Calculated properties

| Formula | Space group | Case | Functional | Remark | Result |
|---|---|---|---|---|---|
| wurtzite AlN | P63mc | B on Al's site next to Sc on Al's site, charge -1, spin 1/2, about C1 symmetry, nucleus: Sc with 5 N at 2.08 to 2.86 Å, part of the defect and with the most spin | HSE06 | - | atomic spin population (Voronoi partitioning) 0.343 electrons; integrated s spin density inside the atomic PAW sphere 0.009 electrons; spin-up minus spin-down p occupation in the atom's PAW sphere 0.015 electrons; atomic d spin population ρd (PAW sphere) 0.271 electrons |
| HfO2 (polar orthorhombic, No. 29) doped with Y on 6.25% of cation sites and H on 3.12% of anion sites | - | zero stress, single Hf30Y2O62H2 SQS, homogeneous polarization switching via Pbcm, O ions crossing the cation planes | PBEsol | not checked against measurements | ferroelectric switching barrier 160.9 meV per formula unit; reaction energy of polarization switching, E_final − E_initial, without dopant rearrangement -0.1 meV per formula unit; Ps = ΔP/2 along the c axis 66.6 μC/cm2 |
| α-cristobalite SiO2(101) with 4.9 single silanols per nm² | - | reaction O-Al(OMe)2* + H2O → O-Al(OH)(OMe)* + MeOH (co-reactant's ligand exchange; following O-H* + Al(OMe)3 → O-Al(OMe)2* + MeOH; the grafted Al is bonded to one O and one OH of the surface), 1.63 nm² cell | RPBE//r2SCAN+rVV10 | r2SCAN+rVV10 missed its lab check on barriers | barrier height ΔE‡ referenced to the adsorbed reactant state 0.24 eV; barrier height measured from the separated reactants -0.34 eV; reverse energy barrier from the product state before desorption 0.12 eV |
| Be-doped rock-salt MgO (6 Be replacing Mg in 16 formula units) | - | one SQS realization, zero-stress geometry, s.g. P1, a ≤ b ≤ c in pseudocubic notation | LDA | not checked against measurements; the rock-salt cell is probably only metastable; the rock-salt cell is far from its ideal form | greatest deviation of any interaxial angle from 90° 7.2 deg |